{"compound": "Bi2InSbTe6", "space_group": "Pm", "system": "sheet, 2 layers", "method": "HSE06 hybrid DFT", "theoretical minimum vertical band gap [eV]": 0.908}
{"compound": "4H-CdI2", "space_group": "#186", "system": "atomically thin sheet, number of layers: 2", "method": "r2SCAN+D3(BJ)", "electron affinity χ [eV]": 3.83}